{"formula": "Sn3Ge8C", "sg": "Pm, No. 6", "xc": "vdW-DF-C09", "density of states within about 0.4 eV of the Fermi level [states/eV per atom]": 0.136}
{"formula": "Re4As6S3", "sg": "R3m, No. 160", "case": "Nb_Re defect (next to 3 As, 3 Re and 3 S), 1 in every 8 substituted", "xc": "DFT (PBE)", "density of states within about 0.4 eV of the Fermi level [states/eV per atom]": 0.264}